Task: estimate the r2SCAN+rVV10 result for Au3SnBi3 [R-3].
Answer: number of 5d electrons per gold atom in filled states 9.6, band center ε_5d − EF of occupied Au states -5.00 eV, number of 5s electrons per tin atom in filled states 1.8, band center ε_5s − EF of occupied Sn states -7.07 eV, number of 5p electrons per tin atom in filled states 2.6 and band center ε_5p − EF of occupied Sn states -3.59 eV

Q: What does DFT (r2SCAN) give for monoclinic Ba₂PdAu₂ [No. 12]?
A: The number of 5p electrons per barium atom in filled states is 6.0, the band center ε_5p − EF of occupied Ba states is -13.99 eV, the number of 4d electrons per palladium atom in filled states is 9.7, the band center ε_4d − EF of occupied Pd states is -2.38 eV, the number of 5d electrons per gold atom in filled states is 9.8 and the band center ε_5d − EF of occupied Au states is -4.49 eV.

Q: What does DFT (r2SCAN) give for orthorhombic HfMoCr [No. 74]?
A: The number of 5d electrons per hafnium atom in filled states is 2.9, the band center ε_5d − EF of occupied Hf states is -1.74 eV, the number of 4d electrons per molybdenum atom in filled states is 5.3, the band center ε_4d − EF of occupied Mo states is -2.25 eV, the number of 3d electrons per chromium atom in filled states is 5.0 and the band center ε_3d − EF of occupied Cr states is -1.84 eV.

Q: What does r2SCAN+rVV10 give for triclinic C₁₁H₆AgNO₄ [No. 2]?
A: The number of 4d electrons per silver atom in filled states is 9.9, the occupied Ag 4d band center relative to the valence band maximum is -1.43 eV, the number of 2p electrons per carbon atom in filled states is 2.5, the occupied C 2p band center relative to the valence band maximum is -5.24 eV, the number of 2p electrons per oxygen atom in filled states is 4.6 and the occupied O 2p band center relative to the valence band maximum is -3.97 eV.

Task: estimate the DFT (r2SCAN) result for orthorhombic FeRh₂ [No. 65].
Answer: number of 3d electrons per iron atom in filled states 6.4, band center ε_3d − EF of occupied Fe states -3.55 eV, number of 4d electrons per rhodium atom in filled states 8.3 and band center ε_4d − EF of occupied Rh states -2.90 eV

Task: estimate the DFT (r2SCAN) result for Tl3RuO7 [Pbam].
Answer: number of 6s electrons per thallium atom in filled states 0.8, band center ε_6s − EF of occupied Tl states -5.83 eV, number of 6p electrons per thallium atom in filled states 0.7, band center ε_6p − EF of occupied Tl states -3.58 eV, number of 4d electrons per ruthenium atom in filled states 5.5 and band center ε_4d − EF of occupied Ru states -4.36 eV

Task: estimate the r2SCAN+rVV10 result for monoclinic Ba₂SnBr [No. 12].
Answer: number of 5p electrons per barium atom in filled states 5.9, band center ε_5p − EF of occupied Ba states -14.62 eV, number of 5s electrons per tin atom in filled states 1.7, band center ε_5s − EF of occupied Sn states -6.82 eV, number of 5p electrons per tin atom in filled states 4.0 and band center ε_5p − EF of occupied Sn states -1.42 eV

Task: estimate the DFT (r2SCAN) result for Ac [Fm-3m].
Answer: number of 6d electrons per actinium atom in filled states 2.3, band center ε_6d − EF of occupied Ac states -0.99 eV, number of 5f electrons per actinium atom in filled states 0.1 and band center ε_5f − EF of occupied Ac states -0.74 eV

Q: What does r2SCAN+rVV10 give for orthorhombic AgTe₅ [No. 63]?
A: The number of 4d electrons per silver atom in filled states is 9.8, the band center ε_4d − EF of occupied Ag states is -4.58 eV, the number of 5s electrons per tellurium atom in filled states is 1.9, the band center ε_5s − EF of occupied Te states is -11.47 eV, the number of 5p electrons per tellurium atom in filled states is 4.1 and the band center ε_5p − EF of occupied Te states is -3.20 eV.

Q: What does r2SCAN+rVV10 give for monoclinic Ag₃ZrBr₇ [No. 8]?
A: The number of 4d electrons per silver atom in filled states is 9.9, the occupied Ag 4d band center relative to the valence band maximum is -2.38 eV, the number of 4d electrons per zirconium atom in filled states is 2.5, the number of 4p electrons per bromine atom in filled states is 5.4 and the occupied Br 4p band center relative to the valence band maximum is -2.49 eV.

Task: estimate the DFT (r2SCAN) result for trigonal SrCd₂P₂ [No. 164].
Answer: number of 4d electrons per cadmium atom in filled states 10, occupied Cd 4d band center relative to the valence band maximum -8.75 eV, number of 3p electrons per phosphorus atom in filled states 4.8 and occupied P 3p band center relative to the valence band maximum -2.24 eV

Q: What does DFT (r2SCAN) give for tetragonal Sc₃Co₅B₂ [No. 127]?
A: The number of 3d electrons per scandium atom in filled states is 1.9, the band center ε_3d − EF of occupied Sc states is -1.93 eV, the number of 3d electrons per cobalt atom in filled states is 7.9, the band center ε_3d − EF of occupied Co states is -1.81 eV, the number of 2p electrons per boron atom in filled states is 2.8 and the band center ε_2p − EF of occupied B states is -3.89 eV.

Task: estimate the r2SCAN+U result for triclinic Mn₂GaCrO₆ [No. 1].
Answer: number of 3d electrons per chromium atom in filled states 4.1, occupied Cr 3d band center relative to the valence band maximum -2.64 eV, number of 2p electrons per oxygen atom in filled states 5.0 and occupied O 2p band center relative to the valence band maximum -3.94 eV

Task: estimate the DFT (r2SCAN) result for monoclinic Ba₂LaCu₅S₆ [No. 12].
Answer: number of 5p electrons per barium atom in filled states 6.0, occupied Ba 5p band center relative to the valence band maximum -13.19 eV, number of 5d electrons per lanthanum atom in filled states 2.0, number of 4f electrons per lanthanum atom in filled states 0.2, occupied La 4f band center relative to the valence band maximum -1.94 eV and number of 3d electrons per copper atom in filled states 9.8

Task: estimate the r2SCAN+rVV10 result for orthorhombic Cs₂PtTeSe [No. 44].
Answer: number of 5p electrons per tellurium atom in filled states 4.7, occupied Te 5p band center relative to the valence band maximum -2.47 eV, number of 4p electrons per selenium atom in filled states 4.9 and occupied Se 4p band center relative to the valence band maximum -2.55 eV

Task: estimate the DFT (r2SCAN) result for tetragonal Ba₂RhPt₃Ge₄ [No. 115].
Answer: number of 4s electrons per germanium atom in filled states 1.6, band center ε_4s − EF of occupied Ge states -8.72 eV, number of 4p electrons per germanium atom in filled states 2.9 and band center ε_4p − EF of occupied Ge states -3.40 eV